DFT results

Crystal & Symmetry & System & Method & Remark & μ_Nb of the defect atom (local, > 0 if aligned with the cell moment) [Bohr magnetons] \\
\hline
Ag & Fm-3m & point defect Nb$_{\mathrm{Ag}}$ & DFT (PBEsol) & it's magnetic in only some functionals & 0.00 \\
CoSi & P2$_1$3 & point defect Nb$_{\mathrm{Co}}$ & RPBE & it's magnetic in only some functionals & 0.00 \\